At the PET-OMat-S (machine-learned potential) level, Pt8GaGe2 (platinum gallium germanide) (Immm, #71) shows a volume of 15.9 Å³ per atom.

According to r²SCAN, tungsten trioxide (P-421m, #113) (ε_biax = +1.5% in the (110) plane) (remark: doubtful) has a mean electron mass of 0.36 electron masses. In experiments on unstrained WO3 (P21/c), the electron mass is 0.9 m_e (298 K, approximate value).

According to HSE06, TaAu6Sb (tantalum gold antimonide) (P4/mmm, #123) (lattice parameters set to TaPd6Sb values) has a bulk modulus of 320 GPa.

At the PBEsol level, VRuCoSi3 (vanadium ruthenium cobalt silicide) (Pmm2, #25) shows a volume of 13.9 Å³ per atom.

According to LAK, Sr3MgFe2O9 (P-3m1) (-4.5% biaxial strain in the (0001) plane, other dimensions held) has a mean electron mass of 0.64 electron masses.

At the PET-OMat-S (machine-learned potential) level, the Co-Ni-Al compound CoNiAl2 (I4/mmm, #139) shows an energy of formation of -0.61 eV per atom.

According to PBEsol, LiFeBr2I2 (C2, #5) (ε_biax = +1.5% in the (001) plane) has a volume of 34.2 Å³ per atom.

According to r²SCAN, Tl2MgCl2I2 (I4/mmm, #139) (at 1.5 GPa) has a shear modulus (Hill average) of 13.51 GPa, a Young's modulus (Hill average) of 35.55 GPa, an elastic constant C11 of 57.44 GPa, an elastic constant C12 of 26.31 GPa and an elastic constant C13 of 17.17 GPa.

At the PBEsol level, the Yb-Ni-In compound YbNiIn2 (Cmcm, #63) shows a density of states within about 0.2 eV of the Fermi level of 2.178 states/eV per atom.

According to PBEsol, scheelite lutetium orthovanadate (uniaxial strain ε = +2.4% along [100]) has a mean electron mass of 2.11 electron masses.

At the BLYP level, the Ca-Au-Al compound Ca2Au5Al2 (P4/mmm, #123) (ε_biax = +1% in the (100) plane) (remark: doubtful) shows a density of states within about 0.2 eV of the Fermi level of 0.480 states/eV per atom.

According to rev-vdW-DF2, SnGe3Se3Te (Pm, #6) (+2.25% shear, axes [010] and [100]) has a computed band gap of 0.43 eV.

At the PBEsol level, the Nb-Ni compound NbNi2 (P63/mmc, #194) (ε_biax = -1% in the (0001) plane) shows a volume of 12.3 Å³ per atom.

According to MACE-MPA-0 (machine-learned potential), Pt5Ag3 (R-3m) has a bulk modulus of 182 GPa.

At the r²SCAN level, ZrTaFe2Ir2Ga2 (P-4m2, #115) shows an energy of formation of -0.46 eV per atom.

At the PBEsol level, YAgO2 (yttrium silver oxide) (P63/mmc, #194) shows a lowest optical phonon at the zone centre (negative if imaginary) of 30.16 cm⁻¹, a mean electronic relative permittivity of 5.112, a long-wavelength refractive index (mean over directions) of 2.261 and a birefringence (extraordinary less ordinary index) of -0.085.

According to EAM (force field), the Co-Pt compound Co2Pt7 (P-31m, #162) has a lowest optical phonon at the zone centre (negative if imaginary) of 66.82 cm⁻¹.

At the PET-OMat-S (machine-learned potential) level, CsYCl2Br2 (R3m, #160) shows an energy of formation of -2.14 eV per atom.

At the PBEsol level, CrMoO6 (chromium molybdenum oxide) (P4/mmm, #123) shows a volume of 12.6 Å³ per atom.

According to PBEsol+D3(BJ), C14H14N4O4 (P-1, #2) has a computed smallest direct gap of 1.518 eV.

According to GW (G₀W₀@PBEsol), ZrTa3O6 (zirconium tantalum oxide) (R-3, #148) has a computed smallest direct gap of 2.153 eV.

At the r²SCAN level, AuH (gold hydride) (P63mc, #186) (remark: doubtful) shows a lowest optical phonon at the zone centre (negative if imaginary) of -95.08 cm⁻¹.

According to r²SCAN, YCo2B2 (yttrium cobalt boride) (I4/mmm, #139) has a density of states within about 0.2 eV of the Fermi level of 0.313 states/eV per atom.

At the LDA (VWN) level, lanthanum oxide (Pnma, #62) (ε_biax = +1% in the (100) plane) shows a computed band gap of 2.43 eV. Experimentally, unstrained La2O3 (P-3m1) has a band gap of 5.4 eV.